Simulation summary

- amorphous HfO2, one Ne atom, at one cell's bottleneck, centred 1.56 Å from the nearest atom of the undisturbed glass, closest contact Ne to O 2.21 Å: r2SCAN+rVV10 (remark: a learned potential made the glass; bonds of the glass change; the gas only turns or shifts at the saddle) jump length across the barrier 0.1 Å, maximum displacement of any glass atom between the initial and final states of the hop 0.9 Å, hopping barrier for that one jump from its shallower minimum, using coarser settings 0.00 eV, hopping barrier for that one jump from its deeper minimum, using coarser settings 0.43 eV
- Langmuir–Hinshelwood reaction IrCl₃* + H* → IrCl₂* + HCl* on the Si termination of IrSi(011) (axis convention b < a < c): harmonic transition-state theory on r2SCAN+rVV10//rev-vdW-DF2 (remark: the same calculation in rev-vdW-DF2 missed its lab check on barriers; a lower path, on which other bonds change too, may exist) lg(k_rev/s⁻¹) at 300 °C, site-normalised, unit coverages 7.3
- Al₀.₆₇Sc₀.₃₃N (wurtzite), Y content 2.08% of cation sites, zero stress, single Al₃₁Sc₁₆YN₄₈ SQS, monodomain state: r2SCAN+rVV10 (remark: not checked against measurements) 33 component of the piezoelectric stress tensor e 2.56 C/m², 31 component of the piezoelectric stress tensor e -0.74 C/m², 15 component of the piezoelectric stress tensor e -0.26 C/m², piezoelectric modulus e31,f of a laterally clamped film -2.43 C/m²
- surface-bound NH₃ on the (111) facet of iridium, A = 1.03 nm²: rev-vdW-DF2 average E_ads at 1.0 adsorbates/nm², negative for exothermic adsorption -1.30 eV, average E_ads at 1.9 adsorbates/nm², negative for exothermic adsorption -1.20 eV, average E_ads at 2.9 adsorbates/nm², negative for exothermic adsorption -1.11 eV, average E_ads at 3.9 adsorbates/nm², negative for exothermic adsorption -1.04 eV, average E_ads at 4.8 adsorbates/nm², negative for exothermic adsorption -0.88 eV, average E_ads at 5.8 adsorbates/nm², negative for exothermic adsorption -0.79 eV
- a-Si₃N₄ with 4.3 NH₂/nm² and 4.3 NH/nm², etch step (*N)3SiF + HF(g) → (*N)2SiF2 + *NH (HF breaking the Si-N back bond), at the Si atom initially bonded to one F (1.61 Å) and three N (1.74, 1.74, 1.75 Å), 1.75 Å bond cleaved, 1.16 nm² surface cell: r2SCAN+rVV10 (remark: one patch of a glass that a learned potential made; one site of one small amorphous model; the surface is metastable, as it has a lower form) ZPE(TS) − ZPE(adsorbed reactant) -0.04 eV, ZPE correction to the transition-state energy relative to the separated reactants 0.03 eV, vibrational zero-point correction to ΔE_ads of the unreacted molecule 0.07 eV
- NaTl (space group Fd3̄m), r2SCAN-relaxed structure: HSE06 + Boltzmann transport with a constant mean free path (remark: the same calculation in r2SCAN missed its lab check; the lattice has imaginary phonons at 295 K in one or more functionals) ordinary low-field Hall coefficient RH at 295 K (negative for electrons) -7.84 ×10⁻¹⁰ m³/C
- tetragonal SrTiO3 (space group I4/mcm), Cu on Ti's site, charge -1, spin 1, about C1 symmetry, nucleus: Cu with 6 O at 1.97 to 2.00 Å, part of the defect and with the most spin: PBEsol on HSE06 geometries (remark: not checked against measurements; some of the distortion may be the host's own) CQ(⁶³Cu) 1.75 MHz
- Cr-doped zinc-blende AlN (33.3% of cations replaced), σ = 0, single SQS configuration, Al₃₂Cr₁₆N₄₈: r2SCAN+rVV10 (remark: not checked against measurements; an electronic state is unsure) unit-cell parameter a 4.404 Å
- reaction Ru(PhEt)(chd)* → Ru(cyclo[C(CHCH3)CHCHCHCHCH])(chd)* + H* on Ru(0001), PhEt: ethylbenzene, chd: 1,3-cyclohexadiene: rev-vdW-DF2 (remark: this method puts whole depositions too far uphill) energy change of the surface reaction, each species adsorbed on its own -2.66 eV
- NiSi₂ (space group Fm3̄m), suspended 1.05 nm diameter [100]-oriented nanowire, longitudinal transport at 300 K, one 36-atom Ni₁₂Si₂₄ unit per period, from projections onto atom-centered spheres: DFT-r2SCAN relative contribution of under-coordinated atoms to the ballistic conductance 67.0 %
- interstitial-type O defect in an electrode/dielectric/electrode stack of Mo(110) and amorphous Al₂O₃, 8.8 Å from the electrode surface plane at interface 1, inside amorphous Al₂O₃, 8.9×10¹³ cm⁻²: DFT-r2SCAN (remark: one site in one model; includes another atom's leaving its site) charge state adopted at the electrode's Fermi energy -2 e, number of electrons transferred from the defect to the electrode (Bader) -0.73, QTAIM atomic charge of O -1.73 e, length of the shortest bond formed by the O atom, with Al 1.74 Å
- NiAl (space group Pm3̄m), suspended 1.15 nm diameter [110]-oriented nanowire, Al₁₈Ni₁₈ per period, 36 atoms in total: PBEsol on rescaled r2SCAN geometries (remark: this method missed its lab check on elements' work functions) electron work function 4.50 eV
- a-InGaZnO (In:Ga:Zn = 1:1:2), 18 In atoms, pristine, quenched model 3: HSE06 on r2SCAN geometries (remark: such values missed their lab check, which had only other elements; a learned potential made the glass) mean abs(C_Q) of In-115 over all sites 216 MHz, site-averaged magnitude of the ¹¹⁵In NMR quadrupolar coupling C_Q (11 sites with 5 O in the first coordination shell) 227 MHz, site-averaged magnitude of the ¹¹⁵In NMR quadrupolar coupling C_Q (6 sites with 6 O in the first coordination shell) 203 MHz
- IrAl(111) surface (space group Pm3̄m), outer planes as cut: Al/Ir/Al/Ir at depths of 0.0/0.9/1.7/2.6 Å: r2SCAN+rVV10//rev-vdW-DF2 (remark: not checked against measurements) surface energy per unit area (at mid-range chemical potentials) 2.34 J/m²
- GeS₂ in non-crystalline form, reaction Ge-S + HF → Ge-F + H-S of one molecule with one Ge-S bond, averaged over 3 representative bonds: r2SCAN+rVV10 (remark: this method missed its lab check on reaction energies; a learned potential made the glass) energy change on reaction, starting from the free gas and the gas-free glass (negative when favoured) -0.07 eV
- gas-phase reaction SiF2(CH3)2 → SiF2CH2 + CH4: optB88-vdW//PBE0-D3(BJ) (remark: not checked against measurements) enthalpy of reaction at 298 K 266.8 kJ mol⁻¹
- unsupported (011) nanosheet comprising 8 cationic layers of orthorhombic Pca21-Hf₀.₅Zr₀.₅O₂, Ps along c, interleaved Hf and Zr atomic layers, double-sided HCl adsorption, 3 per side per 37 Å² cell: one-shot HSE06 on r2SCAN+rVV10 orbitals and geometries (remark: not checked against measurements; includes the effect of the field from its faces' net charge; it may have no barrier to the lower form; only metastable) surface excess energy per unit area relative to the parent crystal and gaseous HCl at 0 K, averaged over both sides 0.144 J/m², E_rel w.r.t. monoclinic P21/c bulk and HCl(g) at 0 K 108.3 meV per cation
- low-density amorphous InGaZnO₄ (4.75 g/cm³), Ga atom (bonded to 4 O; 2.29 Å from the defect) at an O vacancy (charge +2; the missing O was bonded to 2 In and 1 Ga; nearest metals In at 2.2 Å, Ga at 2.3 Å, Zn at 2.8 Å and In at 3.3 Å): LAK on r2SCAN geometries (remark: such values missed their lab check; a learned potential made the glass; includes a lasting rearrangement of the glass) NQCC C_Q for Ga-71 25.5 MHz
- α-cristobalite SiO2(101) with 4.9 single silanols per nm², band of the antisymmetric deformation of CH3 bonded to Si (4 modes per cell) at the reacting site after the step O-H* + SiMe2(NMe2)2 → O-SiMe2(NMe2)* + HNMe2, 1.6 nm² cell: DFT-PBEsol (remark: such values missed their lab check in r2SCAN+rVV10; the product may have lower forms) intensity-weighted average harmonic wavenumber 1381 cm^-1
- (111) surface of silicon with one H atop every top-layer Si atom, etch step (*Si)3SiF + HF(g) + H2O(g) → (*Si)2SiF2 + *SiH + H2O(g) (HF breaking the Si-Si back bond, with H2O as the proton's relay), cell area 1.15 nm²: rev-vdW-DF2//r2SCAN+rVV10 (remark: not checked against measurements; other bonds change too) overall reaction energy, separated reactants to separated products -0.49 eV, reaction energy to the adsorbed products, referenced to the separated reactants, excluding desorption -0.69 eV, desorption energy (E_des) of the gas-phase product 0.20 eV
- one Ca atom on a free-standing pristine WSe₂ monolayer with the trigonal prismatic 1H structure, adsorbed state, relaxed: r2SCAN+rVV10 (remark: the spin state depends on the k-mesh) Hirshfeld magnetic moment of Ca 0.67 μ_B, net spin magnetization 0 μ_B
- aqueous half-reaction [Cu(C2H3N)(H2O)4]²⁺ + e⁻ ⇌ [Cu(C2H3N)(H2O)3]⁺ + H2O, ligand, in any protonation state: acetonitrile: PBE0-D3(BJ)/SMD//B3LYP-D4 with 12 explicit outer waters (remark: the method's mean absolute error on like measurements is 0.19 V) E° vs SHE 0.52 V
- gas-phase dissociation SbMe2⁻ → SbMe⁻ + CH3: ωB97M-V//ωB97X-D3(BJ) (remark: not checked against measurements) dissociation energy at 0 K 2.13 eV
- Cu substituted at the Ti position in non-crystalline Ru₅₀Ti₅₀, averaged over sites: DFT-r2SCAN (remark: not checked against measurements; a learned potential made the glass; only 1 site gave a value; sites were chosen for an easy hop of the host's atom) energy gained on bringing a Ti vacancy from far away to a neighbouring site 0.10 eV, vacancy exchange barrier with a neighboring Ti vacancy 0.99 eV